r2SCAN run on ThCo4Ni (No. 187) finished: magnetization M = 1.0 μ_B/atom
PET-MAD corrected by r2SCAN run on paraelectric barium aluminate, temperature: 1200 finished: linear thermal expansivity α averaged over 300–1200 K in molecular dynamics with a DFT-corrected ML force field = 9.5 10⁻⁶/K, axial CTE anisotropy α_max − α_min (300–1200 K, MD with a DFT-corrected potential) = 5.8 10⁻⁶/K, magnitude of the mean linear thermal expansion coefficient from 300 to 1200 K = 9.5 10⁻⁶/K
r2SCAN run on EuZr2NbN4 (No. 166) finished: atomic volume = 13 A^3/atom
PBE run on LiMg2MnO4 (C2/c) finished: atomic volume = 9 A^3/atom
r2SCAN run on Ti2Os4GaAs (No. 123) finished: theoretical density = 14.71 g/cm^3, formation energy with respect to competing phases = 139 meV per atom, cohesive energy (E_coh) = 6.32 eV/atom, total DOS at the Fermi energy = 0.07 per eV per atom
PBE+D3 run on H2OI3Cl (No. 4) finished: theoretical density = 3.84 g/cm^3
r2SCAN run on Cs2PdI6 (No. 139) finished: high-frequency dielectric constant ε_∞ (r2SCAN) = 8.78
r2SCAN run on GdAl2Si2C4 (No. 164) finished: theoretical density = 5.01 g/cm^3, formation energy with respect to competing phases = 149 meV per atom, cohesive energy (E_coh) = 5.89 eV/atom, total DOS at the Fermi energy = 0.10 per eV per atom
r2SCAN run on MnCrO3 (Cc) (remark: the magnetic order is undecided) finished: magnetization M = 0.0 μ_B/atom
r2SCAN run on NaRu2As2 (I4/mmm), no spin finished: bulk modulus = 80 GPa
r2SCAN+rVV10 run on CsCo2Te2 (No. 139) (remark: the magnetic order is undecided) finished: largest atomic magnetic moment = 2.07 μB, saturation magnetisation μ_0M_s = 0.00 T, abs(P(E_F)) = 0.0 %, E(lowest non-FM order) − E(FM) = -1 meV per magnetic atom
HSE06 run on LaPCl (No. 14) finished: theoretical band gap E_g = 1.4 eV
r2SCAN+rVV10 run on PdCl2 (palladium(II) chloride) (No. 137) finished: magnetization M = 0.0 μ_B/atom
PBE run on Sc2Ti4Cu3 (No. 139) finished: formation energy from the elements = -0.1 eV/atom
r2SCAN run on TlPbLaSe6 (No. 97) finished: magnetization M = 0.0 μ_B/atom
PBE run on Ni3Al3Si4 (No. 229) finished: theoretical density = 4.48 g/cm^3, formation energy with respect to competing phases = 39 meV per atom, cohesive energy (E_coh) = 4.65 eV/atom, total DOS at the Fermi energy = 0.22 per eV per atom
r2SCAN run on Gd2Ir5SnSi2 (No. 127) finished: formation energy from the elements = -0.8 eV/atom
r2SCAN run on Pb4MnTe5 (P-3m1) finished: atomic volume = 33 A^3/atom
PBE run on YZnTl (No. 186) finished: theoretical density = 8.47 g/cm^3, formation energy with respect to competing phases = -10 meV per atom, cohesive energy (E_coh) = 2.80 eV/atom, total DOS at the Fermi energy = 0.17 per eV per atom
r2SCAN run on α-magnesium sesquicarbide finished: atomic volume = 13 A^3/atom
r2SCAN run on alpha-quartz GeO2 (P3121) finished: theoretical density = 4.26 g/cm^3, cohesive energy (E_coh) = 4.95 eV/atom; vs expt.: density 4.23 g/cm³ (trigonal, C8 type), cohesive energy 4.9094 eV per atom (hexagonal, 0 K)
r2SCAN+U run on FeO (iron(II) oxide) (No. 119) finished: theoretical density = 4.83 g/cm^3; vs expt.: FeO (Fm-3m): density 5.6 g/cm³ (293 K)
r2SCAN+U run on CsFeUO5 (No. 164) finished: theoretical band gap E_g = 2.3 eV
r2SCAN run on Tl5Pd2F13 (No. 139) finished: largest atomic magnetic moment = 1.23 μB, saturation magnetisation μ_0M_s = 0.00 T, E(lowest non-FM order) − E(FM) = -393 meV per magnetic atom